Simulation summary

2×1-reconstructed (100) face of silicon with one hydrogen atom chemisorbed on every dimer atom, band of the rock of CH3 bonded to Si (mixed with the antisymmetric Si-C stretch of CH3 bonded to Si; the 2nd highest in wavenumber of 3 such; 2 modes per cell) at the reacting site after the step Si-H* + SiMe3Cl → Si-SiMe3* + HCl, 1.2 nm² per periodic cell | DFT (PBEsol) (remark: the product may have lower forms) | harmonic band position averaged over modes with intensities as weights: 724 cm⁻¹